DFT results

Compound	Symmetry	System	Theory	Remark	Result
LiBaAs	P63/mmc	-	GW (G₀W₀@HSE06)	-	computed band gap 1.82 eV
Zr2PbGeS6Se2	Cm	at 6 GPa	PET-OMat-S+D3(BJ) (machine-learned potential)	without LO-TO splitting	ω_max(Γ) 505 cm⁻¹
NbCo3	Fmmm	-	PBEsol+SOC	-	electronic DOS in a window of about ±0.4 eV centered on the Fermi energy 1.239 states/eV per atom; largest single-site spin moment (m_max) 0.909 Bohr magnetons; max. abs. orbital moment on a single atom 0.045 Bohr magnetons
HfVB4	Pmma	SL with (m, n) = (2, 2)	r2SCAN	-	electronic DOS in a window of about ±0.4 eV centered on the Fermi energy 0.353 states/eV per atom
TaAgNi2	I4/mmm	-	MACE-MPA-0 (machine-learned potential)	-	bulk modulus K 189 GPa
ordered GeSe0.5Te0.5	R3m	-1.5% strain applied along the [1-100] axis	LDA	-	mean atomic volume 24.7 Å³/atom
Nb2Si	I4/mcm	-	r2SCAN	-	ρλ along the c-axis 13.42 10⁻¹⁶ Ω m²
ZrTiNbGa	Cmm2	-	rVV10	-	electronic DOS in a window of about ±0.4 eV centered on the Fermi energy 1.097 states/eV per atom
MgGa3	I4/mmm	-	HSE06	-	computed band gap 0.00 eV
TaNb2W2Ru	Cmmm	-	PBEsol	without LO-TO splitting	ω_max(Γ) 237 cm⁻¹
SrOsIrSe6	P312	-	OFR2	-	mean atomic volume 23.5 Å³/atom
Zr3S2Se4	P3m1	-	r²SCAN+rVV10	-	mh* (harmonic average over directions) 0.293 m₀
CaCu2SiS4	I-42m	-0.8% uniaxial strain along [100]	BLYP	-	computed band gap 1.59 eV
MnFe2Ga	Fm-3m	in the unit cell of MnFe2Si	SevenNet-l3i5 (machine-learned potential)	without LO-TO splitting	ω_max(Γ) 284 cm⁻¹
HfSn3SSe7	P3m1	-2.4% biaxial strain parallel to (0001)	rVV10	-	mean atomic volume 25.6 Å³/atom
CaPdAuP2	I-4m2	-	LDA	-	mean atomic volume 17.0 Å³/atom
LiInC	F-43m	-	PET-OMat-S+D3(BJ) (machine-learned potential)	-	enthalpy of formation 0.35 eV per atom
MgGeSe2	P-3m1	-	r2SCAN	-	mh* (harmonic average over directions) 0.758 m₀
ordered CuIn0.5Ga0.5Te2	I-42m	-	r²SCAN+D3(BJ)-ATM	doubtful	conduction-band effective mass 0.16 m₀
MgPtP	P-6m2	-	PBEsol	-	frequency of the lowest Γ-point optical mode (negative values denote imaginary frequencies) 155.2 cm⁻¹
BaMg2Zn	R3m	-	MACE-MPA-0 (machine-learned potential)	-	bulk modulus K 24 GPa
YGaAl2N4	Pmm2	-	PBEsol	-	mean atomic volume 12.3 Å³/atom
Mo4GaGe	P4/mmm	-	HISS+SOC	-	computed band gap 0.00 eV
Ba2AgAs	R-3m	-	PET-OMAD-S (machine-learned potential)	-	mean atomic volume 38.1 Å³/atom